DFT results

rVV10 run on Si2HCl5 in P2_1/c finished: volume = 25.4 Å³ per atom
DFT (PBEsol) run on Li2HgSiSSe3 in P1, P1 ordered phase, 50% dissimilar pairs finished: formation energy = -0.75 eV per atom
vdW-DF2 run on Be2Sn2P3As in C2 finished: electron effective mass = 0.34 electron masses
SevenNet-l3i5 (machine-learned potential) run on La2Pt3ZnSn4 in P-4m2, +3% biaxial strain in the (001) plane finished: energy relative to the unstrained cell = 5.881 meV/atom, mean in-plane stress, positive in tension = 1.284 GPa
r²SCAN-L run on Li7TaO6 in R3 finished: calculated smallest direct gap = 4.913 eV
r2SCAN meta-GGA run on ZrAlFe3Co in R3m (remark: not the ground state; doubtful) finished: magnetic moment = 0.00 μB per atom
DFT (PBEsol) run on Be2GeSiAs4 in I-4 finished: hole mass (harmonic mean over directions) = 0.196 m_e
rev-vdW-DF2 run on InAlS2Se in Cmc2_1, -1.5% equibiaxial strain in (010) (remark: doubtful) finished: hole mass (harmonic mean over directions) = 0.805 m_e